Relaxed structures from a DFT study of OH on As's site in free-standing monolayer arsenene (buckled honeycomb)

They can include metastable forms and reference structures, such as a clean host or a free molecule. Learned potentials proposed many of the starting structures, and made any amorphous part.

A slab (As71HO, charge +1, net moment 1 μB), relaxed in HSE06:
73
Lattice="21.3954 0 0 -10.6977 18.5289 0 0 0 17" pbc="T T F"
As 12.479 3.086 6.798
As 16.068 3.082 6.849
As 10.687 6.169 6.827
As 14.273 6.168 6.822
As -5.342 9.253 6.841
As 8.907 9.253 6.847
As 12.48 9.255 6.837
As -0.031 18.514 6.831
As 3.594 18.515 6.83
As 8.892 3.082 6.856
As -3.538 6.152 6.895
As 7.104 6.151 6.906
As -1.771 9.265 6.881
As 1.784 9.253 6.936
As 5.338 9.263 6.887
As 10.7 12.343 6.885
As 14.26 12.342 6.883
As -3.574 12.371 6.865
As -0.002 12.36 6.873
As 3.57 12.359 6.875
As 7.14 12.368 6.87
As 1.784 15.442 6.854
As 5.372 15.45 6.882
As -5.358 15.462 6.933
As -1.805 15.45 6.882
As 8.924 15.458 6.933
As 10.675 18.443 6.947
As -3.644 18.512 6.931
As 7.206 18.514 6.924
As 0.048 6.15 7.032
As 3.52 6.147 7.041
As 12.481 15.424 6.96
As -7.096 18.442 6.953
As -1.714 3.092 7.052
As 5.283 3.091 7.068
As 1.79 2.78 7.892
As 8.907 1.037 8.235
As 12.479 1.038 8.175
As 16.052 1.039 8.231
As 10.708 4.107 8.189
As 14.255 4.107 8.185
As 8.921 7.197 8.221
As 12.481 7.188 8.19
As 16.041 7.195 8.214
As -3.579 10.294 8.224
As 7.144 10.294 8.231
As 10.697 10.264 8.222
As 14.266 10.263 8.219
As -1.793 13.387 8.243
As 1.783 13.395 8.237
As 5.359 13.388 8.246
As -0.001 16.481 8.226
As 3.567 16.482 8.226
As 7.172 4.108 8.304
As 17.792 4.108 8.292
As -1.802 7.225 8.29
As 5.367 7.226 8.298
As -0.013 10.315 8.264
As 3.578 10.315 8.267
As 12.481 13.338 8.282
As -5.362 13.363 8.265
As 8.926 13.363 8.269
As -3.576 16.469 8.304
As 7.142 16.473 8.3
As 5.261 0.997 8.386
As 19.701 0.999 8.37
As 1.782 7.256 8.395
As -7.164 16.475 8.36
As 10.726 16.475 8.354
As -0.12 4.225 8.563
As 3.688 4.227 8.579
O 1.782 1.8 9.406
H 1.78 2.342 10.202

A slab (As71HO), relaxed in HSE06:
73
Lattice="21.3954 0 0 -10.6977 18.5289 0 0 0 17" pbc="T T F"
As 1.782 3.578 7.199
H 1.783 2.111 7.596
As 5.352 3.018 7.825
As 19.609 3.018 7.826
As -0.068 6.341 7.804
As 3.633 6.34 7.802
As -3.564 6.198 8.018
As 7.13 6.198 8.015
As 1.782 9.381 8.021
As 8.898 3.065 8.064
As 12.481 3.071 8.123
As 16.063 3.065 8.065
As 10.699 6.167 8.14
As 14.262 6.168 8.142
As -1.815 9.338 8.12
As 5.381 9.338 8.117
As 8.92 9.266 8.234
As 16.041 9.266 8.237
As -0.017 12.419 8.217
As 3.582 12.419 8.215
As -10.45 18.368 8.193
As -7.379 18.367 8.193
As -3.708 18.482 8.204
As -0.041 18.511 8.204
As 3.606 18.512 8.204
As 7.274 18.483 8.203
As 12.481 9.254 8.288
As -3.594 12.372 8.298
As 7.16 12.372 8.294
As -5.368 15.398 8.334
As 8.934 15.399 8.333
As -1.815 15.466 8.292
As 1.783 15.475 8.264
As 5.381 15.466 8.29
As 10.71 12.312 8.388
As 14.252 12.312 8.39
As 12.481 15.318 8.413
As 0.111 4.152 8.915
As 3.454 4.152 8.914
O 1.784 0.423 9.027
As 1.783 7.215 9.199
As 7.026 4.092 9.309
As 17.935 4.092 9.311
As 5.122 1.117 9.412
As 19.839 1.117 9.413
As -1.756 7.212 9.364
As 5.321 7.212 9.361
As 12.48 1.047 9.526
As 8.817 1.061 9.499
As 16.144 1.06 9.499
As 10.667 4.087 9.468
As 14.294 4.087 9.469
As 8.873 7.14 9.492
As 16.087 7.14 9.494
As 0.012 10.298 9.48
As 3.555 10.298 9.478
As 12.48 7.137 9.556
As -3.55 10.274 9.596
As 7.116 10.275 9.592
As -1.787 13.394 9.639
As 1.783 13.399 9.599
As 5.353 13.394 9.636
As -0.011 16.499 9.627
As 3.577 16.499 9.626
As 10.679 10.213 9.682
As 14.281 10.213 9.684
As -5.346 13.359 9.723
As 8.912 13.359 9.721
As -7.133 16.439 9.704
As 10.699 16.439 9.703
As -3.604 16.494 9.664
As 7.17 16.494 9.662
As 12.48 13.288 9.801

A slab (As71HO, charge +2), relaxed in HSE06:
73
Lattice="21.3954 0 0 -10.6977 18.5289 0 0 0 17" pbc="T T F"
As 8.932 3.088 7.428
As 12.523 3.088 7.373
As 10.72 6.205 7.465
As 14.328 6.193 7.536
As 3.614 18.433 7.49
As 0.031 18.48 7.511
As 5.37 3.13 7.559
As 16.158 3.129 7.562
As 7.14 6.206 7.555
As 12.493 9.281 7.587
As -3.541 18.493 7.555
As 3.538 0.127 7.695
As 3.526 6.21 7.703
As -5.345 9.321 7.656
As 5.319 9.256 7.737
As 8.901 9.291 7.673
As -3.585 12.394 7.741
As 14.211 12.431 7.66
As -1.823 15.421 7.684
As 1.774 15.392 7.719
As -5.427 15.546 7.699
As 12.337 15.537 7.679
As 9.894 18.39 7.684
As 1.831 3.067 7.82
As -3.526 6.188 7.753
As -1.762 9.252 7.811
As 1.756 9.266 7.822
As -0.018 12.342 7.805
As 3.554 12.342 7.84
As 10.641 12.343 7.764
As 0.057 6.114 7.868
As 7.096 12.304 7.899
As 5.376 15.424 7.942
As 8.749 15.222 8.016
As 19.603 3.034 8.053
As 7.448 18.342 8.325
O 2.196 1.262 8.681
As 12.536 1.077 8.805
As 10.742 4.104 8.77
As 14.241 4.082 8.841
As 5.431 1.084 8.941
As 8.967 1.069 8.853
As 15.979 1.069 8.873
As 7.21 4.123 8.876
As 8.962 7.164 8.925
As 12.501 7.172 8.885
As 3.661 4.134 9.048
As 5.389 7.156 9.03
As 16.014 7.245 9.012
As 10.739 10.231 9.042
As 14.229 10.333 9
As -3.589 16.526 9.038
As -0.025 16.509 9.002
As -3.612 10.311 9.107
As -1.817 13.416 9.132
As -5.424 13.452 9.061
As 12.433 13.456 9.059
As 3.492 16.535 9.09
As 10.541 16.486 9.131
As -7.275 16.594 9.059
As 17.729 4.175 9.184
As -1.782 7.177 9.191
As 1.826 7.202 9.196
As 7.118 10.183 9.152
As -0.017 10.3 9.207
As 3.571 10.259 9.178
As 1.755 13.392 9.177
As 0.091 4.053 9.303
As 8.916 13.164 9.328
As 5.308 13.331 9.274
As 7.098 16.235 9.535
As 19.756 1.123 9.624
H 2.393 1.33 9.627

A slab (As71HO, charge -1, net moment 1 μB), relaxed in r2SCAN+rVV10:
73
Lattice="21.371 0 0 -10.6855 18.5078 0 0 0 17" pbc="T T F"
As -3.572 12.318 7.449
As -0.007 12.335 7.442
As 3.567 12.336 7.441
As 7.132 12.318 7.448
As -5.36 15.413 7.433
As -1.807 15.448 7.436
As 1.78 15.436 7.43
As 5.367 15.448 7.436
As 8.92 15.413 7.432
As 12.466 15.411 7.377
As -7.096 18.481 7.356
As 10.656 18.481 7.355
As 10.661 0.02 7.497
As 14.27 0.02 7.497
As 7.055 0.056 7.538
As 17.877 0.057 7.539
As -1.778 9.222 7.531
As 5.338 9.222 7.53
As 8.902 9.224 7.535
As 12.466 9.222 7.532
As 16.029 9.224 7.536
As 10.682 12.313 7.46
As 14.249 12.313 7.46
As 8.882 3.082 7.6
As 12.466 3.091 7.566
As 16.049 3.082 7.601
As 7.105 6.135 7.644
As 17.826 6.135 7.645
As 10.679 6.155 7.592
As 14.253 6.155 7.593
As 1.78 9.225 7.567
As -1.696 3.123 7.747
As 5.256 3.123 7.746
As 0.036 6.138 7.745
As 3.524 6.138 7.744
As 1.78 2.937 8.245
As -7.159 16.487 8.739
As 10.718 16.487 8.739
As -5.341 13.354 8.815
As -1.793 13.381 8.793
As 1.78 13.378 8.792
As 5.353 13.381 8.792
As 8.9 13.354 8.814
As 12.465 13.386 8.79
As -0.009 16.441 8.811
As 3.569 16.441 8.811
As -3.601 16.45 8.819
As 7.161 16.45 8.818
As 5.202 0.953 8.924
As 8.898 1.001 8.92
As 12.466 1.001 8.877
As 16.033 1.001 8.921
As 19.73 0.953 8.925
As 12.465 7.197 8.942
As -3.557 10.296 8.864
As -0.012 10.319 8.867
As 3.572 10.318 8.866
As 7.117 10.296 8.863
As 10.687 10.289 8.872
As 14.244 10.289 8.872
As 7.136 4.085 9.029
As 10.684 4.094 8.953
As 14.247 4.094 8.953
As 17.796 4.085 9.031
As -1.787 7.233 8.992
As 5.347 7.232 8.991
As 8.906 7.203 8.957
As 16.025 7.203 8.958
As 1.78 7.267 9.071
H 1.777 0.899 9.225
As -0.072 4.204 9.271
As 3.632 4.203 9.27
O 1.78 1.778 9.645

A slab (As71HO, charge -1, net moment 1 μB), relaxed in r2SCAN+rVV10:
73
Lattice="21.371 0 0 -10.6855 18.5078 0 0 0 17" pbc="T T F"
As -7.085 18.499 6.924
As 10.642 18.495 6.913
As -3.575 12.328 7.048
As -0.008 12.338 7.037
As 3.566 12.338 7.037
As 7.133 12.324 7.046
As -8.905 15.43 6.974
As -5.367 15.43 7.038
As -1.809 15.449 7.043
As 1.778 15.437 7.033
As 5.366 15.449 7.036
As 8.925 15.427 7.03
As 10.662 0.02 7.096
As 14.266 0.019 7.09
As 7.064 0.054 7.135
As 17.866 0.054 7.123
As -1.778 9.226 7.104
As 1.78 9.225 7.142
As 5.335 9.223 7.108
As 8.905 9.233 7.121
As 12.464 9.232 7.121
As 16.024 9.235 7.117
As 10.683 12.327 7.059
As 14.247 12.328 7.06
As 8.894 3.08 7.184
As 12.464 3.092 7.154
As 16.035 3.081 7.174
As 7.112 6.139 7.212
As 17.818 6.14 7.202
As 10.681 6.16 7.176
As 14.247 6.16 7.171
As -1.718 3.116 7.285
As 5.279 3.115 7.297
As 0.041 6.131 7.288
As 3.517 6.127 7.295
As 1.78 2.812 7.837
As -7.166 16.524 8.333
As 10.722 16.523 8.326
As -3.556 10.293 8.447
As -0.012 10.31 8.448
As 7.114 10.293 8.45
As -5.344 13.363 8.418
As -1.793 13.38 8.395
As 1.779 13.375 8.391
As 5.352 13.381 8.391
As 8.901 13.363 8.414
As 12.464 13.405 8.39
As -0.008 16.443 8.415
As 3.569 16.443 8.41
As -3.601 16.456 8.424
As 7.16 16.457 8.414
As 5.202 0.964 8.497
As 8.905 1.008 8.517
As 12.466 1.004 8.471
As 16.027 1.008 8.506
As 19.728 0.964 8.485
As 10.686 4.1 8.54
As 14.247 4.1 8.534
As -1.784 7.22 8.546
As 8.904 7.208 8.536
As 12.466 7.203 8.526
As 16.026 7.207 8.528
As 3.57 10.312 8.45
As 10.687 10.298 8.464
As 14.244 10.297 8.463
As 7.139 4.09 8.597
As 17.792 4.089 8.584
As 5.34 7.219 8.553
As 1.778 7.252 8.629
As -0.076 4.178 8.788
As 3.634 4.175 8.798
O 1.768 1.684 9.27
H 1.754 2.201 10.087

A slab (As71HO, charge -1, net moment 1 μB), relaxed in r2SCAN+rVV10:
73
Lattice="21.371 0 0 -10.6855 18.5078 0 0 0 17" pbc="T T F"
As 1.773 3.125 7.347
As 14.236 0.016 7.427
As 17.811 0.018 7.421
As 16.007 3.092 7.442
As 19.581 3.086 7.369
As -0.017 6.156 7.419
As 17.79 6.182 7.442
As 1.79 9.216 7.418
As -1.803 9.253 7.428
As -0.005 12.332 7.419
As 3.574 12.329 7.41
As 1.783 15.428 7.418
As 5.38 15.431 7.419
As 10.656 18.499 7.362
As 10.656 0.01 7.506
As 12.44 3.096 7.512
As 3.576 6.077 7.526
As 14.22 6.183 7.509
As 5.349 9.221 7.478
As 8.91 9.249 7.545
As 16.003 9.269 7.514
As 7.154 12.347 7.479
As -3.588 12.356 7.508
As -1.805 15.435 7.544
As 8.991 15.454 7.53
As 8.865 3.084 7.623
As 7.11 6.15 7.582
As 10.67 6.17 7.569
As 12.457 9.265 7.57
As 10.694 12.358 7.584
As 14.226 12.37 7.626
As 5.332 2.988 7.735
As -8.829 15.48 7.738
As -5.352 15.47 7.728
As -3.609 18.489 7.727
As 3.435 0.075 8.244
As 19.635 1.038 8.736
As 0.014 4.066 8.731
As 12.475 1.014 8.839
As 16.014 1.03 8.797
As 14.254 4.109 8.85
As 17.824 4.103 8.775
As -1.791 7.206 8.797
As 1.761 7.164 8.804
As -3.547 10.279 8.841
As 0.007 10.263 8.771
As 3.549 10.279 8.791
As -1.754 13.337 8.844
As 1.79 13.36 8.769
As 5.337 13.377 8.792
As 0.038 16.441 8.842
As 3.58 16.452 8.771
As 7.141 16.482 8.806
As 3.429 4.027 8.917
As 10.692 4.11 8.933
As 5.318 7.205 8.904
As 8.89 7.204 8.931
As 12.466 7.196 8.918
As 16.033 7.191 8.85
As 7.1 10.294 8.857
As 10.67 10.289 8.932
As 14.251 10.275 8.935
As 8.884 13.382 8.906
As 10.692 16.605 8.923
As 8.939 1.013 8.97
As 7.109 4.136 9.012
As -5.314 13.342 8.972
As 12.437 13.366 9.015
As -3.499 16.413 9.052
H 1.659 1.058 9.245
As 5.463 1.042 9.261
As -7.077 16.34 9.261
O 2.45 0.662 9.653

A slab (As71HO, charge -1, net moment 1 μB), relaxed in r2SCAN+rVV10:
73
Lattice="21.371 0 0 -10.6855 18.5078 0 0 0 17" pbc="T T F"
As 1.78 3.553 7.246
H 1.779 2.098 7.678
As 5.342 3.013 7.843
As 19.591 3.014 7.844
As -0.064 6.319 7.84
As 3.625 6.318 7.84
As -3.561 6.181 8.037
As 7.122 6.181 8.038
As 1.781 9.356 8.019
As 10.635 0 8.148
As 14.297 0 8.145
As 8.891 3.055 8.066
As 12.466 3.066 8.109
As 16.041 3.056 8.063
As -1.805 9.313 8.106
As 5.366 9.312 8.108
As -10.478 18.37 8.119
As -7.332 18.371 8.118
As 10.692 6.162 8.159
As 14.24 6.162 8.158
As 8.917 9.248 8.228
As 16.015 9.248 8.227
As -3.595 12.354 8.24
As -0.018 12.399 8.169
As 3.58 12.399 8.17
As 7.157 12.353 8.241
As -1.823 15.462 8.229
As 1.781 15.462 8.198
As 5.385 15.462 8.229
As -3.709 18.476 8.17
As 7.274 18.475 8.169
As 12.466 9.23 8.297
As -5.368 15.395 8.277
As 8.93 15.395 8.278
As 10.697 12.298 8.354
As 14.235 12.298 8.354
As 12.466 15.316 8.352
O 1.781 0.435 8.937
As 0.108 4.126 8.96
As 3.453 4.124 8.959
As 1.781 7.209 9.233
As 7.023 4.072 9.329
As 17.909 4.072 9.328
As 5.103 1.086 9.396
As 19.83 1.087 9.398
As -1.757 7.205 9.382
As 5.317 7.203 9.383
As 8.831 1.034 9.477
As 12.468 1.026 9.482
As 16.102 1.035 9.474
As 10.658 4.061 9.476
As 14.275 4.061 9.475
As 8.867 7.135 9.508
As 16.065 7.135 9.507
As 0.007 10.295 9.461
As 3.554 10.294 9.462
As 1.781 13.393 9.545
As 12.466 7.128 9.584
As -3.545 10.277 9.563
As 7.106 10.277 9.565
As -1.792 13.383 9.58
As 5.353 13.384 9.581
As -7.124 16.447 9.637
As 10.685 16.446 9.638
As -3.604 16.48 9.615
As -0.015 16.488 9.56
As 3.577 16.489 9.559
As 7.166 16.48 9.615
As 10.661 10.214 9.674
As 14.272 10.213 9.674
As -5.334 13.343 9.676
As 8.896 13.342 9.677
As 12.466 13.297 9.754

A slab (As71HO, charge -1, net moment 1 μB), relaxed in HSE06:
73
Lattice="21.3954 0 0 -10.6977 18.5289 0 0 0 17" pbc="T T F"
As -0.009 12.351 6.943
As 3.573 12.35 6.943
As -8.915 15.446 6.931
As 1.782 15.453 6.935
As 5.379 15.467 6.949
As -7.091 18.508 6.882
As 10.656 18.507 6.877
As 10.675 0.019 7.004
As 14.285 0.019 7.002
As -1.78 9.231 7.026
As 5.345 9.23 7.027
As 8.918 9.24 7.046
As 16.042 9.241 7.046
As -3.58 12.336 6.964
As 7.145 12.335 6.962
As 10.699 12.338 6.993
As 14.262 12.338 6.993
As -5.378 15.441 6.971
As 8.943 15.441 6.968
As -1.815 15.467 6.952
As 7.062 0.056 7.065
As 17.898 0.056 7.06
As 8.901 3.083 7.109
As 12.479 3.095 7.074
As 16.058 3.083 7.105
As 7.119 6.141 7.143
As 17.841 6.142 7.14
As 10.694 6.164 7.103
As 14.266 6.164 7.102
As 1.782 9.234 7.061
As 12.48 9.238 7.053
As 0.043 6.135 7.238
As 3.522 6.135 7.24
As -1.71 3.118 7.251
As 5.275 3.117 7.256
As 1.782 2.83 7.865
As -5.344 13.37 8.338
As -1.793 13.395 8.296
As 1.782 13.39 8.288
As 5.358 13.395 8.295
As 8.908 13.371 8.336
As 12.48 13.408 8.326
As -7.164 16.526 8.283
As -3.602 16.47 8.339
As -0.007 16.458 8.313
As 3.572 16.459 8.311
As 7.167 16.471 8.336
As 10.728 16.526 8.28
As 5.215 0.958 8.446
As 8.918 1.003 8.428
As 12.481 1 8.377
As 16.043 1.003 8.424
As 19.745 0.958 8.441
As -3.557 10.304 8.363
As -0.012 10.326 8.356
As 3.576 10.326 8.356
As 7.122 10.304 8.363
As 10.698 10.304 8.388
As 14.262 10.303 8.388
As 7.152 4.093 8.527
As 10.698 4.1 8.457
As 14.262 4.1 8.455
As 17.808 4.093 8.523
As -1.787 7.233 8.476
As 5.351 7.233 8.479
As 8.915 7.214 8.457
As 12.48 7.206 8.451
As 16.045 7.213 8.455
As 1.782 7.272 8.56
As -0.091 4.205 8.761
As 3.653 4.205 8.764
O 1.781 1.742 9.314
H 1.78 2.263 10.123

A slab (As71HO, charge -2), relaxed in r2SCAN+rVV10:
73
Lattice="21.371 0 0 -10.6855 18.5078 0 0 0 17" pbc="T T F"
As 10.19 18.297 7.364
As -8.869 15.432 7.693
As -6.995 18.492 7.676
As -5.336 15.412 7.825
As 8.933 15.442 7.849
As -3.56 12.298 7.878
As 0.007 12.324 7.875
As 3.589 12.33 7.896
As 7.137 12.297 7.91
As 10.674 12.318 7.892
As 14.253 12.313 7.891
As -1.778 15.442 7.874
As 1.81 15.429 7.907
As 5.394 15.449 7.919
As 10.681 0.02 7.987
As 14.265 0.025 8.023
As 7.118 0.068 7.974
As 17.826 0.059 7.98
As -1.778 9.201 7.951
As 1.798 9.219 7.966
As 5.343 9.182 7.972
As 8.918 9.22 8.027
As 12.473 9.202 8.029
As 16.022 9.219 8.012
As -1.747 3.13 8.064
As 5.308 3.101 8.124
As 8.917 3.07 8.122
As 12.475 3.086 8.133
As 16.017 3.06 8.12
As 0.032 6.135 8.081
As 3.537 6.1 8.111
As 7.137 6.126 8.12
As 10.694 6.149 8.143
As 17.795 6.128 8.097
As 14.237 6.155 8.132
As 1.747 2.91 8.377
As 10.75 16.587 8.99
As -7.146 16.522 9.072
H 2.017 0.851 9.227
As 19.745 0.936 9.188
As -5.324 13.355 9.224
As -1.784 13.367 9.218
As 1.789 13.353 9.24
As 12.466 13.445 9.167
As -3.588 16.445 9.227
As 5.241 0.934 9.292
As -3.533 10.287 9.303
As 0 10.29 9.275
As 3.578 10.293 9.292
As 7.102 10.28 9.321
As 10.699 10.326 9.339
As 14.248 10.313 9.338
As 8.903 13.317 9.268
As 5.37 13.37 9.255
As 0.006 16.422 9.272
As 3.592 16.424 9.301
As 7.201 16.467 9.268
As 8.927 0.976 9.417
As 12.461 0.966 9.401
As -1.764 7.2 9.39
As 1.784 7.228 9.425
As 5.323 7.185 9.419
As 16.036 7.213 9.45
As 15.984 1.01 9.466
As -0.043 4.142 9.532
As 7.122 4.069 9.49
As 10.685 4.089 9.506
As 14.266 4.094 9.502
As 17.821 4.07 9.463
As 8.902 7.212 9.465
As 12.473 7.216 9.482
O 1.567 1.627 9.636
As 3.577 4.107 9.566

A slab (As71HO, charge -2), relaxed in r2SCAN+rVV10:
73
Lattice="21.371 0 0 -10.6855 18.5078 0 0 0 17" pbc="T T F"
As -7.073 18.489 7.121
As 10.613 18.486 7.085
As 7.103 0.05 7.248
As 10.661 0.021 7.204
As 14.256 0.022 7.197
As 17.814 0.053 7.228
As 8.937 3.112 7.244
As 15.99 3.115 7.246
As 1.772 15.409 7.228
As 5.342 15.415 7.235
As 12.462 3.147 7.292
As -1.797 15.414 7.259
As 8.929 15.447 7.274
As 12.467 15.383 7.255
As -5.378 15.45 7.306
As 7.048 6.158 7.438
As 10.666 6.193 7.383
As 14.261 6.195 7.391
As 8.877 9.246 7.427
As 5.336 9.289 7.441
As 12.463 9.265 7.425
As -7.117 12.326 7.4
As -3.596 12.348 7.389
As 0.001 12.302 7.378
As 3.543 12.304 7.362
As 7.146 12.35 7.359
As 10.673 12.327 7.385
As -1.617 3.174 7.504
As 5.172 3.171 7.479
As -3.492 6.158 7.466
As -5.324 9.245 7.45
As -1.786 9.285 7.47
As 1.772 9.163 7.57
As 3.504 6.059 7.722
As 1.769 1.503 7.794
As 0.048 6.049 7.759
As 5.273 0.995 8.623
As 12.461 1.03 8.564
As 19.649 0.979 8.61
As 8.911 1.059 8.591
As 16.011 1.055 8.582
As -7.187 16.521 8.604
As -3.561 16.498 8.612
As 0.002 16.472 8.576
As 3.551 16.47 8.565
As 7.113 16.495 8.581
As 10.73 16.525 8.575
As 7.09 4.037 8.705
As 17.827 4.032 8.723
As 10.667 4.097 8.68
As 14.257 4.095 8.682
As -5.36 13.432 8.735
As -1.781 13.403 8.692
As 1.777 13.424 8.682
As 5.333 13.403 8.666
As 8.907 13.433 8.709
As 12.458 13.391 8.714
As 8.872 7.17 8.772
As 12.46 7.192 8.761
As 16.048 7.168 8.793
As -3.569 10.329 8.803
As -0.016 10.311 8.834
As 3.571 10.312 8.815
As 7.118 10.332 8.773
As 10.666 10.286 8.777
As 14.25 10.284 8.791
As -1.779 7.21 8.895
As 5.332 7.212 8.863
As 1.786 7.197 9.074
As -0.359 4.226 9.3
As 3.886 4.222 9.251
O 1.743 1.297 9.585
H 1.642 2.207 9.915

A slab (As71HO, charge -2), relaxed in r2SCAN+rVV10:
73
Lattice="21.371 0 0 -10.6855 18.5078 0 0 0 17" pbc="T T F"
As 1.789 3.13 7.105
As 10.63 18.451 7.091
As 3.595 6.116 7.226
As 7.164 6.174 7.22
As 1.766 9.236 7.235
As 5.35 9.214 7.179
As 3.546 12.331 7.21
As 7.148 12.329 7.179
As 10.692 12.284 7.225
As 5.336 15.421 7.23
As 8.953 15.397 7.222
As 17.841 0.001 7.279
As 19.552 3.093 7.252
As 0.005 6.116 7.287
As 8.957 9.211 7.267
As 14.267 0.006 7.361
As 8.857 3.014 7.43
As 12.446 3.056 7.423
As 16.011 3.069 7.385
As 10.698 6.13 7.364
As 14.257 6.15 7.412
As 17.803 6.17 7.388
As -1.788 9.211 7.366
As 12.496 9.244 7.368
As -5.34 9.264 7.428
As -3.535 12.309 7.445
As -7.099 12.396 7.441
As -0.028 12.351 7.357
As 1.742 15.417 7.353
As 0.028 18.476 7.437
As 5.332 2.88 7.473
As -8.745 15.515 7.488
As -1.863 15.454 7.556
As -5.421 15.515 7.736
As -3.688 18.505 7.721
As 2.187 0.773 7.788
As 7.124 10.267 8.54
As 19.673 1.024 8.581
As 0.03 4.017 8.591
As 3.497 4.063 8.608
As 1.823 7.167 8.589
As 5.373 7.179 8.566
As 3.582 10.264 8.554
As 5.355 13.336 8.551
As 8.921 13.328 8.566
As 7.156 16.409 8.581
As 10.675 16.516 8.606
As 16.086 0.989 8.712
As 7.041 4.116 8.69
As 17.826 4.087 8.709
As -1.73 7.144 8.717
As 8.88 7.183 8.656
As 12.457 7.188 8.742
As 0.033 10.255 8.668
As 10.675 10.29 8.658
As 1.829 13.324 8.666
As 12.408 13.415 8.702
As 3.588 16.414 8.663
As 12.505 0.992 8.773
As 10.644 4.094 8.762
As 14.24 4.089 8.772
As 16.033 7.193 8.775
As -3.523 10.244 8.779
As 14.232 10.305 8.769
As -1.763 13.328 8.812
As 0.029 16.434 8.807
As 8.91 1.004 8.859
As -5.33 13.352 8.871
As -3.561 16.441 9.061
As 5.616 1.256 9.259
As -7.201 16.074 9.28
O 2.008 0.863 9.58
H 2.775 0.363 9.909

A slab (As71HO, charge -2, net moment 2 μB), relaxed in r2SCAN+rVV10:
73
Lattice="21.371 0 0 -10.6855 18.5078 0 0 0 17" pbc="T T F"
As -8.893 15.402 7.347
As 10.648 18.487 7.33
As 10.654 0.019 7.448
As -7.125 12.338 7.419
As -3.577 12.317 7.434
As -0.01 12.332 7.438
As 7.12 12.316 7.427
As 10.675 12.314 7.429
As 3.558 12.364 7.416
As -5.384 15.4 7.406
As -1.815 15.447 7.395
As 1.795 15.416 7.4
As 5.341 15.433 7.408
As 8.91 15.411 7.391
As -7.13 18.493 7.379
As 14.266 0.019 7.481
As 7.047 0.056 7.502
As 17.874 0.057 7.514
As 12.457 3.09 7.545
As 14.247 6.152 7.536
As -1.78 9.211 7.54
As 1.774 9.218 7.547
As 5.326 9.217 7.483
As 8.891 9.215 7.51
As 12.46 9.219 7.467
As 16.024 9.219 7.487
As 8.872 3.106 7.578
As 16.05 3.082 7.598
As -3.519 6.122 7.639
As 7.122 6.115 7.621
As 10.642 6.138 7.554
As 3.508 6.135 7.725
As -1.696 3.144 7.765
As 5.25 3.123 7.756
As 0.007 6.126 7.771
As 1.764 2.948 8.275
As -7.167 16.472 8.727
As 10.701 16.488 8.697
As 12.45 0.995 8.843
As -3.576 10.291 8.839
As 3.572 10.297 8.829
As 7.102 10.287 8.825
As 10.688 10.281 8.823
As 14.234 10.27 8.811
As -5.358 13.357 8.791
As -1.8 13.389 8.768
As 1.788 13.386 8.779
As 5.334 13.387 8.773
As 8.893 13.355 8.778
As 12.468 13.387 8.757
As 3.561 16.424 8.788
As -3.593 16.457 8.778
As -0.03 16.453 8.764
As 7.167 16.455 8.781
As 5.208 0.945 8.914
As 19.722 0.931 8.908
As 8.895 0.977 8.876
As 16.028 0.995 8.902
As 10.667 4.102 8.93
As 14.237 4.105 8.92
As 8.9 7.188 8.935
As 12.476 7.205 8.879
As 15.992 7.211 8.91
As -0.01 10.315 8.857
As 7.145 4.092 9.023
As 17.793 4.095 9.037
As -1.805 7.223 9.014
As 5.325 7.245 8.952
As 1.8 7.282 9.064
H 1.86 0.909 9.249
As -0.091 4.21 9.305
As 3.631 4.217 9.271
O 1.753 1.782 9.67

A slab (As71HO, charge +2), relaxed in HSE06:
73
Lattice="21.3954 0 0 -10.6977 18.5289 0 0 0 17" pbc="T T F"
As 12.531 3.076 7.34
As 8.932 3.08 7.377
As 10.721 6.199 7.385
As 5.365 3.124 7.517
As 7.135 6.203 7.483
As 14.336 6.183 7.478
As 12.495 9.283 7.504
As 3.622 18.425 7.516
As -3.541 18.491 7.531
As 0.037 18.474 7.503
As 16.167 3.115 7.569
As -5.337 9.317 7.597
As 8.896 9.297 7.599
As 14.211 12.436 7.607
As 3.536 0.127 7.677
As -3.521 6.177 7.729
As 3.52 6.207 7.66
As 5.314 9.262 7.69
As -3.58 12.396 7.706
As 10.636 12.354 7.719
As -1.818 15.424 7.674
As 1.781 15.395 7.739
As -5.427 15.55 7.673
As 12.328 15.546 7.667
As 9.877 18.391 7.713
As 1.827 3.065 7.805
As 0.055 6.108 7.848
As -1.758 9.249 7.779
As 1.756 9.268 7.795
As -0.013 12.346 7.796
As 3.556 12.35 7.841
As 7.093 12.313 7.883
As 8.745 15.229 8.036
As 5.379 15.429 7.979
As 19.601 3.028 8.073
As 7.442 18.344 8.387
O 2.198 1.263 8.669
As 10.74 4.112 8.711
As 8.966 1.076 8.824
As 12.532 1.084 8.8
As 7.212 4.128 8.816
As 14.237 4.089 8.811
As 8.963 7.165 8.842
As 12.497 7.174 8.805
As 5.432 1.087 8.913
As 15.974 1.072 8.909
As 14.227 10.328 8.929
As 3.667 4.138 9.012
As 5.394 7.154 8.97
As 16.008 7.246 8.962
As 10.741 10.225 8.967
As -5.427 13.446 9.02
As 12.436 13.449 9.019
As -3.592 16.527 9.019
As -0.03 16.512 9.005
As -7.273 16.593 9.041
As 7.123 10.172 9.101
As -3.617 10.308 9.063
As -1.823 13.413 9.115
As 3.489 16.534 9.123
As 10.545 16.483 9.145
As 17.725 4.183 9.187
As -1.782 7.179 9.166
As 1.831 7.201 9.163
As -0.018 10.295 9.184
As 3.575 10.251 9.152
As 1.753 13.386 9.185
As 0.099 4.058 9.299
As 8.924 13.148 9.312
As 5.313 13.319 9.285
H 2.406 1.336 9.613
As 7.103 16.224 9.577
As 19.762 1.131 9.66
